Calculated properties

Within HSE06, a neutral C vacancy (next to 4 Si) in SnSi4C [Cm] (36-atom cell) is found to have a D(E) averaged from about 0.4 eV below to about 0.4 eV above EF of 0.142 states/eV per atom.

The (11-20) face of rhombohedral KZn4P3 [R-3m] (t_film = 6.0 Å) was studied in LDA, where its calculated band gap equals 0.58 eV.